DFT results

PBE+U gives Eu₂OsGa₆Al₂ (P4/mmm, tetragonal) a net magnetic moment of 0.00 μB/atom.
r2SCAN+D4 predicts that HgBe₇Te₈ (Pm, monoclinic) has a mean electron effective mass of 0.27 m_e.
HSEsol gives an ultrathin sheet of ScBiSe₂Te a calculated band gap of 1.21 eV.
PBE0@PBE predicts that an ultrathin sheet of InS (+0.75% in-plane biaxial strain) has an ionization energy of 7.23 eV.
DFT-LDA gives LaYO₃ (P3̄m1, trigonal) (ε_biax = -0.8% in the (0001) plane) a calculated band gap of 3.82 eV.
TPSS gives Hf₄ZrC₂N₃ (Imm2, orthorhombic) (remark: doubtful: it includes the strain energy of another functional's geometry) a formation energy of -1.60 eV/atom.
r2SCAN meta-GGA gives HfSn₃S₅Se₃ (Pm, monoclinic) (remark: doubtful: it includes the strain energy of another functional's geometry) a formation energy of -0.76 eV/atom.
r2SCAN+rVV10 predicts that LaPt₃Ga₂ (P6/mmm, hexagonal) (ε_biax = +2% in the (0001) plane) has a density of states within about 0.2 eV of the Fermi level of 0.352 states/eV per atom, an energy relative to the unstrained cell of 11.97 meV/atom and a mean in-plane stress, positive in tension of 5.152 GPa.
HSE06@PBE gives BaPbZr2O6 (Amm2) (+1.2% biaxial strain in the (001) plane) a calculated band gap of 4.77 eV.
DFT-LDA gives In₂AlAs₂Sb (Imm2, orthorhombic) (under uniaxial strain of -1% in the [001] direction) a longest distance from As to its first shell of neighbours of 2.626 Å and a mean transverse strain of 0.351 %.
HSE06@PBE predicts that Zn₂SnGeO₆ (R3, rhombohedral) has a calculated band gap of 3.98 eV.
DFT (PBE) gives SnS (Fm3̄m, cubic) (constrained to the PbS lattice) a bulk modulus of 38 GPa. When unstrained SnS (alpha) is measured, the bulk modulus is 36.6 GPa.
PBE0@PBE gives NaNbN₂ (R3̄m, rhombohedral) (under uniaxial strain of -1% in the [11̄00] direction) a calculated smallest direct gap of 3.113 eV.
SevenNet-l3i5 (machine-learned potential) predicts that Li₂BiSbTe₄ (Pmma, orthorhombic) (remark: without LO-TO splitting) has a highest zone-center phonon frequency of 206 cm-1.
r2SCAN meta-GGA predicts that In₃AlP₂N₂ (Cm, monoclinic) has a calculated band gap of 0.00 eV.
PBE0@PBE gives an ultrathin sheet of GeP (-1% in-plane biaxial strain) a calculated band gap of 3.06 eV.
r2SCAN meta-GGA gives an ultrathin sheet of Sn₂ZnO₃ (+4% in-plane biaxial strain) (remark: doubtful: it relaxed to a cell whose proportions differ from the given one's by over 8%) an electron affinity of 2.77 eV.
SCAN predicts that SiC (P6̄m2, hexagonal) has a density of states within about 0.2 eV of the Fermi level of 0.261 states/eV per atom and a mean Fermi velocity of 11.51 10⁵ m/s.
rev-vdW-DF2 predicts that CuSnO₂ (P4/nmm, tetragonal) has a density of states within about 0.2 eV of the Fermi level of 0.384 states/eV per atom.
DFT (PBEsol) gives CoCu₃ (Pmmm, orthorhombic) (ε_biax = +3% in the (001) plane) a longest distance from Cu to its first shell of neighbours of 2.567 Å and a strain normal to the (001) plane of -2.062 %.
DFT (PBE) predicts that Sn4PbSTe4 (R3m) has a volume of 31.9 Å³/atom.
DFT-LDA gives FeSb (P6₃/mmc, hexagonal) a volume of 16.3 Å³/atom.
DFT-LDA gives an ultrathin sheet of GeSb₂S₂Te₂ (+1.6% in-plane biaxial strain) a hole mass (harmonic mean over directions) of 1.385 m_e, an energy relative to the unstrained cell of 4.155 meV/atom and a mean in-plane stress, positive in tension of 2.049 N/m.
PET-OMat-S+D3(BJ) (machine-learned potential) predicts that ordered InP₀.₅As₀.₅ (P3m1, trigonal) (ε_biax = +1% in the (0001) plane) has a volume of 27.4 Å³/atom.
DFT (PBEsol) predicts that TiV₂NbO₈ (C2/m, monoclinic) (under biaxial strain of +2.4% in the (010) plane, other dimensions fixed) has a density of states within about 0.4 eV of the Fermi level of 0.481 states/eV per atom, a spin polarisation near the Fermi level of 91.86 % and a largest spin moment on one atom of 1.356 μB.
DFT (PBEsol) gives ZrGeO₄ (P4̄m2, tetragonal) a mean electron effective mass of 0.26 m_e.
MACE-MPA-0 (machine-learned potential) predicts that La₂CuIn (P4/mmm, tetragonal) has a formation energy of -0.33 eV/atom.
SevenNet-l3i5 (machine-learned potential) gives Ba₂SrTi₃O₉ (Cm, monoclinic) a volume of 13.2 Å³/atom.
bond-order (force field) predicts that Cd₃SeTe₂ (Imm2, orthorhombic) has a volume of 31.7 Å³/atom.
DFT (PBE) gives zinc-blende TaN a density of states within about 0.2 eV of the Fermi level of 0.627 states/eV per atom and a mean Fermi velocity of 4.031 10⁵ m/s.
DFT-LDA predicts that AsFeO₃ (R3m, rhombohedral) (strained +6.75% in shear between [11̄00] and [0001]) has a net magnetic moment of 0.00 μB/atom.
DFT (PBE) predicts that Ti₃Ag₅ (P4/mmm, tetragonal) (constrained to the Ti₃Pd₅ lattice) has a net magnetic moment of 0.19 μB/atom.